Task: estimate the PBEsol+D3(BJ) result for NaLiO (space group Cmmm) (remark: doubtful: it includes the strain energy of another functional's geometry).
Answer: alloy formation enthalpy from the P42/mnm parent compounds Li2O and Na2O 34.54 meV per atom

Task: estimate the DFT (PBEsol) result for NaLi7O4 (space group Imm2) (remark: doubtful: the cell and its end members may not have kept one structure).
Answer: alloy formation enthalpy from the P42/mnm parent compounds Li2O and Na2O 29.79 meV per atom